When a nearest-neighbor C_O–Ta_Hf pair in ordered Hf0.5Zr0.5O2 (Pc) (polar orthorhombic phase, Hf and Zr in alternate (001) planes, charge -1, on the O site with 2 Hf at 2.12 to 2.24 Å and 2 Zr at 2.15 to 2.26 Å, atom: Ta with 1 C at 1.94 Å and 6 O at 2.00 to 2.29 Å, part of the defect) is calculated with HSE06 ΔSCF on r2SCAN geometries (remark: such values missed their lab check, which had only other elements; the frozen core may make Ta's shifts 10 to 20% too large), the Ta 4f XPS chemical shift vs. Ta on the Hf site (q = +1) is -2.02 eV.

When a Ta atom (bonded to 5 N at 2.17 to 2.27 Å and 1 Ta at 2.85 Å; 2.1 Å from the defect's centre; 4.5 Å into the electrode from the electrode's other outer plane) at an N vacancy (4.4 Å into the electrode from the electrode's outer plane) in a stack of amorphous HfO2 film with TaN(001) top and bottom electrodes and 4.8 × 10¹⁴ cm⁻² of extra oxygen is calculated with LAK ΔSCF on r2SCAN geometries (remark: atoms' shifts narrowly missed their lab check; one small model of the interface; the stack has a lower, rebuilt form), the E_B(Ta 4f, with defect) − E_B(Ta 4f, same atom without defect) is -0.57 eV.